DFT results

SevenNet-l3i5 (machine-learned potential) predicts that HfNbVTiSi8 (space group Cm) (1 + 1 superlattice) has a polycrystalline shear modulus in the Voigt-Reuss-Hill approximation of 62.21 GPa, an aggregate Young's modulus Y (VRH) of 165.2 GPa and a highest Γ-point phonon frequency of the simulation cell of 446.9 1/cm.

GFN1-xTB (tight binding) predicts that WSeS (space group P-3m1) (4 + 4 superlattice) has a polycrystalline shear modulus in the Voigt-Reuss-Hill approximation of 39.15 GPa, an aggregate Young's modulus Y (VRH) of 96.23 GPa and a Poisson's ratio ν_H in the Hill approximation of 0.229.

MACE-MPA-0 (machine-learned potential) predicts that Pt2NiPdSi4 (space group Pm) (1 + 1 superlattice) has a polycrystalline shear modulus in the Voigt-Reuss-Hill approximation of 68.28 GPa, an aggregate Young's modulus Y (VRH) of 180.5 GPa and a highest Γ-point phonon frequency of the simulation cell of 386.7 1/cm.

PET-OMAD-S (machine-learned potential) gives ordered Ta0.5Nb1.5BiP (space group Pmm2) a polycrystalline shear modulus in the Voigt-Reuss-Hill approximation of 63.09 GPa, an aggregate Young's modulus Y (VRH) of 165.7 GPa, a highest Γ-point phonon frequency of the simulation cell of 361.2 1/cm, a Poisson's ratio ν_H in the Hill approximation of 0.313, a longitudinal wave velocity of the polycrystalline aggregate of 4.756 km/s and a polycrystalline shear wave velocity of 2.481 km/s.

SevenNet-0 (machine-learned potential) gives MnFeCo4Ni2 (space group P3m1) (1 + 1 superlattice) a polycrystalline shear modulus in the Voigt-Reuss-Hill approximation of 72.76 GPa, an aggregate Young's modulus Y (VRH) of 195.5 GPa, an elastic modulus C11 of 272.0 GPa, an elastic modulus C12 of 151.3 GPa, an elastic modulus C13 of 157.5 GPa and an elastic modulus C33 of 440.3 GPa.

PET-OMat-S (machine-learned potential) gives TaNbCN (space group Pmma) (1 + 1 superlattice) a polycrystalline shear modulus in the Voigt-Reuss-Hill approximation of 148.5 GPa, an aggregate Young's modulus Y (VRH) of 383.6 GPa, a highest Γ-point phonon frequency of the simulation cell of 734.6 1/cm, a Poisson's ratio ν_H in the Hill approximation of 0.291, a longitudinal wave velocity of the polycrystalline aggregate of 6.686 km/s and a polycrystalline shear wave velocity of 3.629 km/s.

PET-OMAD-S (machine-learned potential) predicts that Al4P3N (space group Amm2) has a polycrystalline shear modulus in the Voigt-Reuss-Hill approximation of 48.37 GPa, an aggregate Young's modulus Y (VRH) of 124.1 GPa and a highest Γ-point phonon frequency of the simulation cell of 550.9 1/cm.

DFT-LDA gives ordered KSn0.5Ge0.5Sb (space group P3m1) (1 + 1 superlattice) a polycrystalline shear modulus in the Voigt-Reuss-Hill approximation of 16.31 GPa, an aggregate Young's modulus Y (VRH) of 41.03 GPa, a highest Γ-point phonon frequency of the simulation cell of 206.0 1/cm, a Poisson's ratio ν_H in the Hill approximation of 0.258, a longitudinal wave velocity of the polycrystalline aggregate of 3.377 km/s and a polycrystalline shear wave velocity of 1.929 km/s.

MACE-MPA-0 (machine-learned potential) gives TaHfVC2 (space group R3m) a polycrystalline shear modulus in the Voigt-Reuss-Hill approximation of 95.46 GPa, an aggregate Young's modulus Y (VRH) of 250.3 GPa, an elastic modulus C11 of 400.9 GPa, an elastic modulus C12 of 119.0 GPa, an elastic modulus C13 of 141.8 GPa and an elastic modulus C33 of 379.9 GPa.

EAM (force field) predicts that TaAlAg2 (space group Pccm) (2 + 2 superlattice) (remark: doubtful: it relaxed to a cell whose proportions differ from the given one's by over 8%) has a polycrystalline shear modulus in the Voigt-Reuss-Hill approximation of 21.95 GPa, an aggregate Young's modulus Y (VRH) of 61.26 GPa, a Poisson's ratio ν_H in the Hill approximation of 0.396, a longitudinal wave velocity of the polycrystalline aggregate of 3.633 km/s, a polycrystalline shear wave velocity of 1.510 km/s and a Debye temperature from elastic wave velocities of 193.1 K.

Stillinger-Weber (force field) gives ordered Hg0.5Zn0.5Te0.25S0.25Se0.5 (space group P3m1) (3 + 3 superlattice) a polycrystalline shear modulus in the Voigt-Reuss-Hill approximation of 24.30 GPa and an aggregate Young's modulus Y (VRH) of 65.06 GPa.

SevenNet-0 (machine-learned potential) gives FeMnB2 (space group Pmc2_1) a polycrystalline shear modulus in the Voigt-Reuss-Hill approximation of 88.40 GPa, an aggregate Young's modulus Y (VRH) of 236.3 GPa and a highest Γ-point phonon frequency of the simulation cell of 724.2 1/cm.

PET-MAD-S 1.6 (machine-learned potential) predicts that HfZrCN (space group P3m1) (1 + 1 superlattice) has a polycrystalline shear modulus in the Voigt-Reuss-Hill approximation of 141.2 GPa, an aggregate Young's modulus Y (VRH) of 349.5 GPa, a highest Γ-point phonon frequency of the simulation cell of 690.4 1/cm, a Poisson's ratio ν_H in the Hill approximation of 0.237, a longitudinal wave velocity of the polycrystalline aggregate of 6.403 km/s and a polycrystalline shear wave velocity of 3.758 km/s.

PET-OMAD-S (machine-learned potential) predicts that ordered Ta0.5Nb0.5WCN (space group Pm) (2 + 2 superlattice) has a polycrystalline shear modulus in the Voigt-Reuss-Hill approximation of 218.9 GPa, an aggregate Young's modulus Y (VRH) of 539.7 GPa, a Poisson's ratio ν_H in the Hill approximation of 0.233, a longitudinal wave velocity of the polycrystalline aggregate of 6.771 km/s, a polycrystalline shear wave velocity of 3.994 km/s and a Debye temperature from elastic wave velocities of 601.9 K.

PET-MAD-S 1.6 (machine-learned potential) gives TiSnSi2Ge4 (space group P222_1) (2 + 2 superlattice) a polycrystalline shear modulus in the Voigt-Reuss-Hill approximation of 20.72 GPa and an aggregate Young's modulus Y (VRH) of 56.21 GPa.

SevenNet-l3i5 (machine-learned potential) gives VGeSi (space group F222) a polycrystalline shear modulus in the Voigt-Reuss-Hill approximation of 78.23 GPa, an aggregate Young's modulus Y (VRH) of 203.8 GPa and a highest Γ-point phonon frequency of the simulation cell of 391.7 1/cm.

SevenNet-0 (machine-learned potential) gives CoNiAg2Cu4 (space group P4/mmm) (1 + 1 superlattice) (remark: not the ground state) a polycrystalline shear modulus in the Voigt-Reuss-Hill approximation of 26.89 GPa and an aggregate Young's modulus Y (VRH) of 75.27 GPa.

MACE-MPA-0 (machine-learned potential) gives Mn6Hg2CN (space group P4/mmm) a polycrystalline shear modulus in the Voigt-Reuss-Hill approximation of 73.84 GPa, an aggregate Young's modulus Y (VRH) of 183.7 GPa, an elastic modulus C11 of 198.2 GPa, an elastic modulus C12 of 75.62 GPa, an elastic modulus C13 of 81.64 GPa and an elastic modulus C33 of 201.3 GPa.

PET-OMat-S (machine-learned potential) predicts that SrPdPt (space group Imma) (1 + 1 superlattice) has a polycrystalline shear modulus in the Voigt-Reuss-Hill approximation of 38.93 GPa, an aggregate Young's modulus Y (VRH) of 102.8 GPa, a highest Γ-point phonon frequency of the simulation cell of 194.1 1/cm, a Poisson's ratio ν_H in the Hill approximation of 0.320, a longitudinal wave velocity of the polycrystalline aggregate of 3.748 km/s and a polycrystalline shear wave velocity of 1.929 km/s.

PET-MAD-S 1.6+D3(BJ) (machine-learned potential) gives SnGeS2Se2 (space group P3m1) (1 + 1 superlattice) a polycrystalline shear modulus in the Voigt-Reuss-Hill approximation of 19.28 GPa, an aggregate Young's modulus Y (VRH) of 49.53 GPa, an elastic modulus C11 of 116.4 GPa, an elastic modulus C12 of 49.97 GPa, an elastic modulus C13 of 13.16 GPa and an elastic modulus C33 of 35.23 GPa.

PET-MAD-S 1.6 (machine-learned potential) predicts that ZrTaGe2Si2 (space group P2) (2 + 2 superlattice) has a polycrystalline shear modulus in the Voigt-Reuss-Hill approximation of 95.75 GPa, an aggregate Young's modulus Y (VRH) of 231.7 GPa, a Poisson's ratio ν_H in the Hill approximation of 0.210, a longitudinal wave velocity of the polycrystalline aggregate of 5.674 km/s, a polycrystalline shear wave velocity of 3.439 km/s and a Debye temperature from elastic wave velocities of 447.3 K.

PBE+D3(BJ) predicts that HfSeS (space group P3m1) (3 + 3 superlattice) has a polycrystalline shear modulus in the Voigt-Reuss-Hill approximation of 28.16 GPa, an aggregate Young's modulus Y (VRH) of 68.26 GPa and a Poisson's ratio ν_H in the Hill approximation of 0.212.

PET-OMat-S (machine-learned potential) gives MnFeCo2Pt2Ni2 (space group Pmmm) (1 + 1 superlattice) a polycrystalline shear modulus in the Voigt-Reuss-Hill approximation of 92.70 GPa, an aggregate Young's modulus Y (VRH) of 231.8 GPa, a Poisson's ratio ν_H in the Hill approximation of 0.250, a longitudinal wave velocity of the polycrystalline aggregate of 4.770 km/s, a polycrystalline shear wave velocity of 2.753 km/s and a Debye temperature from elastic wave velocities of 392.2 K.

rigid-ion Morse (force field) gives BaSrZrSnO6 (space group Pmmm) (1 + 1 superlattice) a polycrystalline shear modulus in the Voigt-Reuss-Hill approximation of 95.19 GPa, an aggregate Young's modulus Y (VRH) of 239.9 GPa, a highest Γ-point phonon frequency of the simulation cell of 877.2 1/cm, a Poisson's ratio ν_H in the Hill approximation of 0.260, a longitudinal wave velocity of the polycrystalline aggregate of 6.867 km/s and a polycrystalline shear wave velocity of 3.912 km/s.

GGA-PBEsol gives KSnSb (space group P6_3mc) a polycrystalline shear modulus in the Voigt-Reuss-Hill approximation of 13.49 GPa, an aggregate Young's modulus Y (VRH) of 33.83 GPa, an elastic modulus C11 of 45.09 GPa, an elastic modulus C12 of 14.74 GPa, an elastic modulus C13 of 14.72 GPa and an elastic modulus C33 of 31.12 GPa.

PET-OMat-S (machine-learned potential) predicts that In4Ga2Sb3As3 (space group P-4m2) (1 + 1 superlattice) has a polycrystalline shear modulus in the Voigt-Reuss-Hill approximation of 22.92 GPa, an aggregate Young's modulus Y (VRH) of 58.66 GPa, a Poisson's ratio ν_H in the Hill approximation of 0.280, an empirical Vickers hardness estimate of 3.461 GPa, a longitudinal wave velocity of the polycrystalline aggregate of 3.752 km/s and a polycrystalline shear wave velocity of 2.075 km/s.

PET-MAD-S 1.6 (machine-learned potential) predicts that In4AlGaAs4Sb2 (space group P3m1) (1 + 1 superlattice) has a polycrystalline shear modulus in the Voigt-Reuss-Hill approximation of 25.63 GPa, an aggregate Young's modulus Y (VRH) of 66.22 GPa, an elastic modulus C11 of 93.01 GPa, an elastic modulus C12 of 36.11 GPa, an elastic modulus C13 of 29.65 GPa and an elastic modulus C33 of 100.3 GPa.

PET-OMat-S (machine-learned potential) predicts that HfZrAlAsTe2 (space group P-4m2) (2 + 2 superlattice) has a polycrystalline shear modulus in the Voigt-Reuss-Hill approximation of 53.09 GPa, an aggregate Young's modulus Y (VRH) of 131.5 GPa, an elastic modulus C11 of 146.7 GPa, an elastic modulus C12 of 67.62 GPa, an elastic modulus C13 of 57.63 GPa and an elastic modulus C33 of 108.0 GPa.

PET-OMat-S (machine-learned potential) predicts that ordered PbSi0.5Ge0.5C2 (space group P3m1) (1 + 1 superlattice) has a polycrystalline shear modulus in the Voigt-Reuss-Hill approximation of 84.08 GPa, an aggregate Young's modulus Y (VRH) of 205.6 GPa and a highest Γ-point phonon frequency of the simulation cell of 819.0 1/cm.

MACE-MPA-0 (machine-learned potential) gives Pb3CdSe4 (space group C2/m) a polycrystalline shear modulus in the Voigt-Reuss-Hill approximation of 18.14 GPa, an aggregate Young's modulus Y (VRH) of 47.94 GPa, a highest Γ-point phonon frequency of the simulation cell of 140.6 1/cm, a Poisson's ratio ν_H in the Hill approximation of 0.321, a longitudinal wave velocity of the polycrystalline aggregate of 2.997 km/s and a polycrystalline shear wave velocity of 1.538 km/s.

MACE-MPA-0+D3(BJ) (machine-learned potential) predicts that KLaHfSnO6 (space group P4mm) (1 + 1 superlattice) has a polycrystalline shear modulus in the Voigt-Reuss-Hill approximation of 90.08 GPa, an aggregate Young's modulus Y (VRH) of 228.9 GPa, a highest Γ-point phonon frequency of the simulation cell of 768.8 1/cm, a Poisson's ratio ν_H in the Hill approximation of 0.271, a longitudinal wave velocity of the polycrystalline aggregate of 6.421 km/s and a polycrystalline shear wave velocity of 3.600 km/s.

EAM (force field) predicts that Ta4MoWCo2 (space group P4/mmm) (1 + 1 superlattice) has a polycrystalline shear modulus in the Voigt-Reuss-Hill approximation of 51.83 GPa, an aggregate Young's modulus Y (VRH) of 140.8 GPa, a Poisson's ratio ν_H in the Hill approximation of 0.359, a longitudinal wave velocity of the polycrystalline aggregate of 4.010 km/s, a polycrystalline shear wave velocity of 1.881 km/s and a Debye temperature from elastic wave velocities of 250.8 K.